First-principles data

| Formula | Symmetry | System | Theory | Remark | Relaxed work of separation W_sep (both surfaces combined) [J/m2] |
|---|---|---|---|---|---|
| cubic Cu | Fm-3m | brittle cleavage along a (111) sheet of W solutes occupying Cu lattice sites, 4.52 W per nm² or 1 per 4 primitive cells of the plane, neutral cell, cut between atomic planes 2.06 Å apart | PBEsol on rescaled r²SCAN geometries | not checked against measurements; may be of another magnetic state | 3.59 |
| cubic Al | Fm-3m | brittle cleavage along a (111) sheet of Pt solutes occupying Al lattice sites, 3.63 Pt per nm² or 1 per 4 primitive cells of the plane, neutral cell, cut between atomic planes 2.30 Å apart | PBEsol on rescaled r²SCAN geometries | not checked against measurements | 1.992 |
| Co | P63/mmc | cleavage through a sheet of Te on Co sites in the (0001) plane, 4.78 Te per nm² or 1 per 4 primitive cells of the plane, neutral cell, cut between atomic planes 1.98 Å apart | RPBE on rescaled PBEsol geometries | not checked against measurements | 1.846 |